Simulation summary

## ZnSnTeO₆ in P321, No. 150, 600 K
r2SCAN meta-GGA results
heat-carrier mean free path (median): 25 nm
median group velocity of heat-carrying phonons: 3.1 km/s
median lifetime of heat-carrying phonons: 6.5 ps

## Ba3NbP3O in Pnma, at 300 K
r2SCAN+rVV10 results
heat-carrier mean free path (median): 40 nm
median group velocity of heat-carrying phonons: 2.0 km/s
median lifetime of heat-carrying phonons: 18 ps

## CaZrN₂ in R3̄m, No. 166, 600 K
r2SCAN meta-GGA results
heat-carrier mean free path (median): 6.5 nm
median group velocity of heat-carrying phonons: 4.2 km/s
median lifetime of heat-carrying phonons: 1.6 ps

## Fe₂InSnO₆ in P1, No. 1, 600 K
r2SCAN+U results
heat-carrier mean free path (median): 27 nm
median group velocity of heat-carrying phonons: 3.2 km/s
median lifetime of heat-carrying phonons: 6.4 ps

## Ba3SiS5 in I4/mcm, at 300 K
r2SCAN+rVV10 results
heat-carrier mean free path (median): 10 nm
median group velocity of heat-carrying phonons: 2.1 km/s
median lifetime of heat-carrying phonons: 4.3 ps

## Mg3Ga2Se6 in R3, at 300 K
r2SCAN+rVV10 results
heat-carrier mean free path (median): 82 nm
median group velocity of heat-carrying phonons: 1.8 km/s
median lifetime of heat-carrying phonons: 40 ps

## CaFe₂O₄ in Cmcm, No. 63, 300 K
r2SCAN+U results
heat-carrier mean free path (median): 23 nm
median group velocity of heat-carrying phonons: 3.8 km/s
median lifetime of heat-carrying phonons: 5.5 ps

## Li₂CuO₂ in Immm, No. 71, 300 K
r2SCAN meta-GGA results
heat-carrier mean free path (median): 41 nm
median group velocity of heat-carrying phonons: 3.8 km/s
median lifetime of heat-carrying phonons: 9.6 ps